Calculated properties

Formula, Space group, System, lab value, Method, Result
ordered Si₀.₅Ge₀.₅O₂, "Cmmm, no. 65", -, -, MACE-MPA-0 (machine-learned potential), lowest optical phonon at the zone centre (negative if imaginary) 192.3 cm⁻¹
FeAsO₄, "Cmcm, no. 63", -, -, PET-OMat-S (machine-learned potential), lowest optical phonon at the zone centre (negative if imaginary) 127.3 cm⁻¹
ZnAl2, P-3m1, -, -, PET-OMat-S (machine-learned potential), lowest optical phonon at the zone centre (negative if imaginary) 94.35 cm⁻¹
Sn₂GeSe₆, "P3̄1m, no. 162", at a pressure of 3 GPa, -, SevenNet-0+D3(BJ) (machine-learned potential), lowest optical phonon at the zone centre (negative if imaginary) 32.79 cm⁻¹
wurtzite CdS, P63mc, -, -, PBEsol, lowest optical phonon at the zone centre (negative if imaginary) 44.10 cm⁻¹
ordered Sn₀.₅Ge₀.₅N, "I4̄2d, no. 122", -, -, PET-OMat-S (machine-learned potential), lowest optical phonon at the zone centre (negative if imaginary) -177.8 cm⁻¹
Hg4SeTe3, P-43m, -1.2% uniaxial strain along [111], -, PBE, lowest optical phonon at the zone centre (negative if imaginary) 13.81 cm⁻¹
NbP (niobium phosphide), "P6̄m2, no. 187", -, -, LDA, lowest optical phonon at the zone centre (negative if imaginary) 348.8 cm⁻¹
PtCu4, Immm, -, -, PBEsol, lowest optical phonon at the zone centre (negative if imaginary) 86.87 cm⁻¹
Na₂HCl, "R3̄m, no. 166", under biaxial strain of +2% in the (0001) plane, -, PBEsol, lowest optical phonon at the zone centre (negative if imaginary) 126.0 cm⁻¹; mean electronic relative permittivity 2.845; long-wavelength refractive index (mean over directions) 1.687; birefringence (extraordinary less ordinary index) -0.039
TaSi5C6, P3m1, -, -, GFN1-xTB (tight binding), lowest optical phonon at the zone centre (negative if imaginary) 63.51 cm⁻¹
MoSi2-type Hf2Cu, I4/mmm, "+2.4% uniaxial strain along [001], other dimensions held", -, PBEsol, lowest optical phonon at the zone centre (negative if imaginary) 121.6 cm⁻¹
InPS₄, "I4̄, no. 82", -, "refractive index = 2.475 (at 546 nm, along c)", PBEsol, lowest optical phonon at the zone centre (negative if imaginary) 79.77 cm⁻¹; mean electronic relative permittivity 5.995; long-wavelength refractive index (mean over directions) 2.448; birefringence (extraordinary less ordinary index) 0.072
Sr₂Ca₂Sb₂O, "Imm2, no. 44", -, -, PBEsol, lowest optical phonon at the zone centre (negative if imaginary) 63.28 cm⁻¹
rutile GeO₂, "P4₂/mnm, no. 136", -, -, PET-MAD-S 1.6 (machine-learned potential), lowest optical phonon at the zone centre (negative if imaginary) 169.8 cm⁻¹
ordered Hf₀.₂₅Zr₀.₇₅O₂, "P4̄2m, no. 111", -, -, MACE-MPA-0 (machine-learned potential), lowest optical phonon at the zone centre (negative if imaginary) 32.38 cm⁻¹
half-Heusler ThNiSn, -, -, -, SevenNet-l3i5 (machine-learned potential), lowest optical phonon at the zone centre (negative if imaginary) 119.5 cm⁻¹
TiGeO₄, "F4̄3m, no. 216", at a pressure of 1.5 GPa, -, BLYP, lowest optical phonon at the zone centre (negative if imaginary) -106.7 cm⁻¹
MgZnO2, P3m1, -1.6% uniaxial strain along [11-20], -, PBE, lowest optical phonon at the zone centre (negative if imaginary) 127.8 cm⁻¹; mean electronic relative permittivity 3.758
LaB6, Pm-3m, +4.5% shear strain between [110] and [001], -, r2SCAN, lowest optical phonon at the zone centre (negative if imaginary) 169.6 cm⁻¹
KBrF₆, "R3̄, no. 148", -, -, PBEsol, lowest optical phonon at the zone centre (negative if imaginary) 51.68 cm⁻¹
HfZrSi2O8, I-4m2, at 6 GPa, -, PBEsol, lowest optical phonon at the zone centre (negative if imaginary) 108.0 cm⁻¹
HfPtSe4, P2/m, -, -, PET-OMAD-S+D3(BJ) (machine-learned potential), lowest optical phonon at the zone centre (negative if imaginary) -74.07 cm⁻¹
ordered Sn₀.₅Ge₀.₅, "P6₃mc, no. 186", -, -, r2SCAN, lowest optical phonon at the zone centre (negative if imaginary) 41.30 cm⁻¹
CdHgSe2, P-4m2, -, -, PBE, lowest optical phonon at the zone centre (negative if imaginary) 27.73 cm⁻¹
ordered Zr₀.₅Ti₀.₅Si, "Pmmn, no. 59", -, -, PET-OMAD-S (machine-learned potential), lowest optical phonon at the zone centre (negative if imaginary) -77.62 cm⁻¹
theta-CuGa₂, "P4/mmm, no. 123", under biaxial strain of +4.5% in the (001) plane, -, LDA, lowest optical phonon at the zone centre (negative if imaginary) 72.28 cm⁻¹
BaCdW₂O₈ (barium cadmium tungsten oxide), "I4̄, no. 82", -, -, PET-MAD-S 1.6 (machine-learned potential), lowest optical phonon at the zone centre (negative if imaginary) 55.09 cm⁻¹
TiSe₂ (titanium selenide), -, 2D slab, -, LDA, lowest optical phonon at the zone centre (negative if imaginary) 136.3 cm⁻¹
Ta3Nb5P8, P3m1, -, -, PET-OMat-S (machine-learned potential), lowest optical phonon at the zone centre (negative if imaginary) 56.04 cm⁻¹
TiTaGe₂ (titanium tantalum germanide), "Pmm2, no. 25", -, -, PBEsol, lowest optical phonon at the zone centre (negative if imaginary) 87.59 cm⁻¹
Al4AsSb3, I-42m, -, -, PET-OMAD-S (machine-learned potential), lowest optical phonon at the zone centre (negative if imaginary) 70.51 cm⁻¹